Computed values

We ran r²SCAN+rVV10 on CaN4 (space group I4_1/amd, #141) and found that its volume is 14.9 Å³/atom.
We ran PET-MAD corrected by r²SCAN+U, by classical dynamics on BaPbSnF6 (space group P4/nmm, #129) (element: F, temperature: 800, vacancies: 0) (remark: from a line fitted to a curved Arrhenius plot) and found that its activation energy of F's diffusion in the perfect crystal, in dynamics under a potential corrected by DFT is 0.51 eV.
When GdSI (space group Pmmn) is calculated with r²SCAN+rVV10, the bulk modulus is 21 GPa.
We ran HSE on YGeTe3 (space group P2_1/c, #14) and found that its theoretical least direct gap is 1.63 eV and its theoretical band gap with spin-orbit coupling is 1.41 eV.
We ran r²SCAN on SrIn2P2 (space group P6_3/mmc, #194) and found that its electronic permittivity is 9.95.
When Al2Ge5O13 (space group P-1, #2) is calculated with r²SCAN+rVV10, the net moment is 0.00 μB/atom.
When In4HfRu(BO3)6(112) surface (space group P-1, #2) (on: cation) is calculated with r²SCAN, the adsorption energy of CO on a metal or metalloid ion is -3.03 eV.
We ran r²SCAN+rVV10 on IrSb2 (space group Pa-3) and found that its net moment is 0.00 μB/atom.
When Tl2WO6 (space group P2/c, #13) is calculated with r²SCAN, the net moment is 0.00 μB/atom.
When Ba8Hf3Ta4O24 (space group I4/mmm, #139) is calculated with r²SCAN, the shear modulus is 92 GPa and the Young's modulus is 230 GPa.
When Mg3Pt3Au2B (space group P-62m, #189) is calculated with r²SCAN, the density is 12.90 g/cm³, the energy above competing phases is 13 meV/atom, the cohesive energy is 4.54 eV/atom and the states at Fermi level is 0.22 per eV per atom.
We ran r²SCAN+rVV10, against HSE06's band edges on an interstitial hydrogen atom (H_{i}) in Sc2TeI4 (space group Im-3m, #229) and found that its formation energy of interstitial H⁺ at the valence-band top is 0.34 eV.